Computed values

LAK on r²SCAN geometries predicts that an O atom (bonded to 3 Ga; 2.57 Å from the defect) at interstitial H (charge -1; as a hydroxyl; nearest metals Ga at 2.5 Å, Ga at 2.6 Å, Ga at 2.9 Å, Ga at 3.2 Å and Ga at 3.2 Å) in Ga$_{2}$O$_{3}$ (amorphous) (remark: such values missed their lab check; a learned potential made the glass; it may ionize in a larger cell; metals trap two of the electrons) has a ¹⁷O quadrupolar coupling constant C_Q of 5.12 MHz.
HSE06 on r²SCAN geometries gives an O atom (bonded to 3 In; 3.54 Å from the defect) at an O vacancy holding one H (charge -1; as H on metal; the missing O was bonded to 1 In, 1 Ga and 2 Zn; nearest metals Zn at 1.3 Å, Ga at 1.9 Å, Zn at 1.9 Å, In at 2.6 Å and Ga at 3.2 Å) in a-InGaZnO$_{4}$ (cooling rate 3 K/ps) (remark: such values missed their lab check; a learned potential made the glass; it may ionize in a larger cell; metals trap two of the electrons, and in HSE06 such forms are almost never as stable as charge +1) a ¹⁷O quadrupolar coupling constant C_Q of 4.17 MHz.
LAK on r²SCAN geometries gives an O atom (bonded to 1 In and 3 Zn; to 2 In and 2 Zn without the defect; 2.68 Å from the defect) at an O vacancy (charge +2; the missing O was bonded to 4 Zn; nearest metals Zn at 1.5 Å, Zn at 1.9 Å, Zn at 2.8 Å, Zn at 2.9 Å and Zn at 3.0 Å) in amorphous In-Zn oxide (In:Zn = 1:3) (remark: such values missed their lab check; a learned potential made the glass; includes a lasting rearrangement of the glass) a ¹⁷O quadrupolar coupling constant C_Q of -2.91 MHz.
LAK on r²SCAN geometries predicts that an O atom (bonded to 2 In and 2 Ga; 3.71 Å from the defect) at an O vacancy holding one H (charge -1; as H on metal; the missing O was bonded to 3 In and 1 Ga; nearest metals In at 1.6 Å, Ga at 1.7 Å, In at 2.4 Å, In at 2.4 Å and Ga at 3.6 Å) in a-InGaO (In:Ga = 1:1) (remark: such values missed their lab check; a learned potential made the glass; metals trap two of the electrons, and in HSE06 such forms are almost never as stable as charge +1) has a ¹⁷O quadrupolar coupling constant C_Q of 3.22 MHz.
r2SCAN predicts that an O atom (bonded to 2 Ga and 1 Zn; to 2 Ga and 2 Zn without the defect; 3.46 Å from the defect) at interstitial H (charge +1; as a hydroxyl; nearest metals Ga at 2.4 Å, Zn at 2.4 Å, Ga at 2.7 Å, Ga at 2.7 Å and Zn at 2.9 Å) in a-GaZnO (Ga:Zn = 1:1) (remark: such values missed their lab check; a learned potential made the glass; includes a lasting rearrangement of the glass) has a ¹⁷O quadrupolar coupling constant C_Q of 5.06 MHz and a quadrupole asymmetry parameter η of 0.86.
HSE06 on r²SCAN geometries gives an O atom (bonded to 2 Ga and 1 Zn; to 3 Ga without the defect; 2.97 Å from the defect) at interstitial H (charge -1; as a hydroxyl; nearest metals Ga at 2.5 Å, Ga at 2.5 Å, Ga at 2.7 Å, Ga at 2.9 Å and Zn at 2.9 Å) in amorphous In-Ga-Zn-O (In:Ga:Zn = 1:4:1) (remark: such values missed their lab check; a learned potential made the glass; metals trap two of the electrons, and in HSE06 such forms are almost never as stable as charge +1; includes a lasting rearrangement of the glass) a ¹⁷O quadrupolar coupling constant C_Q of 6.94 MHz.
LAK on r²SCAN geometries gives an O atom (bonded to 2 In and 2 Ga at 2.04 to 2.19 Å) in a-InGaO (In:Ga = 2:1) (defect-free, melt-quenched sample 6) (remark: such values missed their lab check; a learned potential made the glass) a ¹⁷O quadrupolar coupling constant C_Q of 1.37 MHz.
r²SCAN with semicore states gives an O atom (bonded to 2 In and 2 Zn at 1.94 to 2.23 Å) in a-InZnO (In:Zn = 1:2) (defect-free, melt-quenched sample 4) (remark: such values missed their lab check; a learned potential made the glass; the sign means little, as η is near 1) a ¹⁷O quadrupolar coupling constant C_Q of 1.90 MHz.
HSE06 on r²SCAN geometries predicts that an O atom (bonded to 1 Ga and 2 Zn; to 1 Ga and 3 Zn without the defect; 3.66 Å from the defect) at interstitial H (charge -1; as H on metal; nearest metals Zn at 1.7 Å, Zn at 1.7 Å, Zn at 2.6 Å, Ga at 2.7 Å and Zn at 2.7 Å) in a-GaZnO (Ga:Zn = 1:2) (remark: such values missed their lab check; a learned potential made the glass; usually not the lowest form at this charge) has a ¹⁷O quadrupolar coupling constant C_Q of 2.88 MHz.
HSE06 on r²SCAN geometries predicts that an O atom (bonded to 1 Ga and 2 Zn; to 2 Ga and 2 Zn without the defect; 3.96 Å from the defect) at interstitial H (charge +1; as a hydroxyl; nearest metals Zn at 2.4 Å, Ga at 2.5 Å, Zn at 2.6 Å, Zn at 2.6 Å and Zn at 2.8 Å) in amorphous Ga-Zn oxide (Ga:Zn = 1:5) (remark: such values missed their lab check; a learned potential made the glass; includes a lasting rearrangement of the glass) has a ¹⁷O quadrupolar coupling constant C_Q of -2.36 MHz.
LAK on r²SCAN geometries gives an O atom (bonded to 2 In and 1 Ga; 2.86 Å from the defect) at an O vacancy (charge +2; the missing O was bonded to 3 In; nearest metals In at 2.3 Å, In at 2.4 Å, In at 2.8 Å, In at 3.6 Å and In at 3.6 Å) in amorphous In-Ga-Zn oxide (In:Ga:Zn = 4:1:1) (remark: such values missed their lab check; a learned potential made the glass; includes a lasting rearrangement of the glass) a ¹⁷O quadrupolar coupling constant C_Q of 5.30 MHz.
LAK on r²SCAN geometries predicts that an O atom (bonded to 2 In and 2 Ga at 1.94 to 2.37 Å) in amorphous In-Ga-Zn-O (In:Ga:Zn = 3:2:1) (defect-free, melt-quenched sample 3) (remark: such values missed their lab check; a learned potential made the glass) has a ¹⁷O quadrupolar coupling constant C_Q of -3.07 MHz.
r2SCAN gives an O atom (bonded to 1 In and 2 Ga; 3.08 Å from the defect) at interstitial H (charge -1; as H on metal; nearest metals Ga at 1.5 Å, Ga at 2.5 Å, Ga at 3.0 Å, Ga at 3.1 Å and Ga at 3.3 Å) in amorphous In-Ga oxide (In:Ga = 1:2) (remark: such values missed their lab check; a learned potential made the glass; usually not the lowest form at this charge) a ¹⁷O quadrupolar coupling constant C_Q of 5.59 MHz and a quadrupole asymmetry parameter η of 0.15.
LAK on r²SCAN geometries gives an O atom (bonded to 3 Ga; 3.14 Å from the defect) at interstitial H (charge -1; as a hydroxyl; nearest metals Ga at 2.3 Å, Zn at 2.4 Å, Ga at 2.5 Å, Ga at 2.5 Å and Zn at 2.7 Å) in amorphous Ga-Zn oxide (Ga:Zn = 2:1) (remark: such values missed their lab check; a learned potential made the glass; metals trap two of the electrons; includes a lasting rearrangement of the glass) a ¹⁷O quadrupolar coupling constant C_Q of 5.07 MHz.
LAK on r²SCAN geometries predicts that an O atom (bonded to 2 In and 2 Zn at 2.03 to 2.32 Å) in amorphous In-Ga-Zn-O (In:Ga:Zn = 2:1:3) (defect-free, melt-quenched sample 6) (remark: such values missed their lab check; a learned potential made the glass) has a ¹⁷O quadrupolar coupling constant C_Q of -2.37 MHz.
r²SCAN with semicore states gives an O atom (bonded to 2 In and 1 Ga at 1.82 to 2.33 Å) in amorphous In-Ga-Zn-O (In:Ga:Zn = 3:1:1) (defect-free, melt-quenched sample 5) (remark: such values missed their lab check; a learned potential made the glass) a ¹⁷O quadrupolar coupling constant C_Q of 5.23 MHz.
LAK on r²SCAN geometries predicts that an O atom (bonded to 2 Ga and 1 Zn at 1.84 to 1.94 Å) in a-GaZnO (Ga:Zn = 5:1) (defect-free, melt-quenched sample 5) (remark: such values missed their lab check; a learned potential made the glass) has a ¹⁷O quadrupolar coupling constant C_Q of 5.28 MHz.
LAK on r²SCAN geometries gives an O atom (neighbours Ga at 1.80 Å (which has 4 O), Zn at 1.96 Å (3 O), Ga at 2.07 Å (6 O); 2.69 Å from the defect) at an O vacancy holding two H (charge 0; as two H on metals; the missing O was bonded to 2 Ga and 1 Zn; nearest metals Ga at 1.7 Å, Zn at 2.6 Å, Ga at 2.6 Å, Ga at 3.1 Å and Ga at 3.1 Å) in amorphous In-Ga-Zn-O (In:Ga:Zn = 1:2:1) (remark: such values missed their lab check; a learned potential made the glass; includes a lasting rearrangement of the glass) a ¹⁷O quadrupolar coupling constant C_Q of 5.11 MHz and a quadrupole asymmetry parameter η of 0.56.
HSE06 on r²SCAN geometries predicts that an O atom (bonded to 1 In and 2 Ga; 3.48 Å from the defect) at interstitial H (charge +1; as a hydroxyl; nearest metals In at 2.5 Å, In at 2.6 Å, In at 2.8 Å, In at 2.9 Å and Ga at 3.1 Å) in amorphous In-Ga-Zn oxide (In:Ga:Zn = 2:3:1) (remark: such values missed their lab check; a learned potential made the glass) has a ¹⁷O quadrupolar coupling constant C_Q of 5.62 MHz.
HSE06 on r²SCAN geometries predicts that an O atom (of a hydroxyl; neighbours Ga at 1.91 Å (which has 6 O), Ga at 2.13 Å (4 O), Ga at 2.18 Å (5 O); H at 0.978 Å; 0.98 Å from the defect) at interstitial H (charge -1; as a hydroxyl; nearest metals Ga at 2.2 Å, Ga at 2.3 Å, Ga at 2.3 Å, Ga at 2.6 Å and Ga at 2.7 Å) in a-InGaO (In:Ga = 1:5) (remark: such values missed their lab check; a learned potential made the glass; metals trap two of the electrons, and in HSE06 such forms are almost never as stable as charge +1; includes a lasting rearrangement of the glass; the sign means little, as η is near 1) has a ¹⁷O quadrupolar coupling constant C_Q of -4.59 MHz and a quadrupole asymmetry parameter η of 0.91.
r2SCAN gives an O atom (bonded to 1 In and 2 Zn; 3.72 Å from the defect) at an O vacancy with one H 2.4 Å away (charge -1; as H on metal; the missing O was bonded to 2 In, 1 Ga and 1 Zn; the metals nearest to the vacant site are In at 1.7 Å, Ga at 1.9 Å, Zn at 2.3 Å, In at 2.6 Å and Zn at 3.4 Å) in amorphous In-Ga-Zn-O (In:Ga:Zn = 1:3:6) (remark: such values missed their lab check; a learned potential made the glass; it may ionize in a larger cell; metals trap two of the electrons, and in HSE06 such forms are almost never as stable as charge +1) a ¹⁷O quadrupolar coupling constant C_Q of 4.46 MHz and a quadrupole asymmetry parameter η of 0.83.
LAK on r²SCAN geometries gives an O atom (bonded to 1 In, 1 Ga and 1 Zn; 3.15 Å from the defect) at an O vacancy (charge 0; the missing O was bonded to 2 In, 1 Ga and 1 Zn; nearest metals In at 1.8 Å, Zn at 1.9 Å, In at 2.3 Å, Zn at 3.2 Å and Ga at 3.2 Å) in amorphous In-Ga-Zn-O (In:Ga:Zn = 1:3:2) (remark: such values missed their lab check; a learned potential made the glass; includes a lasting rearrangement of the glass) a ¹⁷O quadrupolar coupling constant C_Q of 3.66 MHz.
r2SCAN predicts that an O atom (bonded to 3 In; 2.82 Å from the defect) at two interstitial H from a split H2 (charge 0; as one H on metal and a hydroxyl; the metals nearest to either H are In at 1.8 Å, Zn at 2.3 Å, In at 2.6 Å, In at 2.8 Å and In at 3.2 Å) in a-InZnO (In:Zn = 5:1) (remark: such values missed their lab check; a learned potential made the glass) has a ¹⁷O quadrupolar coupling constant C_Q of 4.75 MHz and a quadrupole asymmetry parameter η of 0.43.
HSE06 on r²SCAN geometries predicts that an O atom (bonded to 1 In and 3 Zn; 3.15 Å from the defect) at an O vacancy (charge 0; the missing O was bonded to 2 In and 2 Zn; nearest metals Zn at 1.5 Å, In at 1.9 Å, In at 2.0 Å, Zn at 2.9 Å and Zn at 3.5 Å) in amorphous In-Ga-Zn-O (In:Ga:Zn = 5:1:3) (remark: such values missed their lab check; a learned potential made the glass; the structure isn't a minimum in HSE06) has a ¹⁷O quadrupolar coupling constant C_Q of -0.94 MHz.